Simulation summary

Q: What does HSE06 give for an N vacancy near the interface of SiO2 on the polar faces of GaN (5.9 Å into the GaN from interface 2, the N face, (000-1), of GaN against SiO2, at a site bonded to 4 Ga) (remark: one site in one model; a metastable level; not converged with the cell's size; this method missed its lab check)?
A: The (+3/+2) charge transition level above the VBM of GaN is 0.56 eV, the thermodynamic transition level (+3/+2), energy below the conduction band edge of GaN is 2.65 eV, the E_t − E_v (+3/+2), a-SiO₂ is 1.63 eV and the separation between the amorphous SiO₂ conduction-band edge and the +3/+2 trap level, E_C − E_t is 5.84 eV.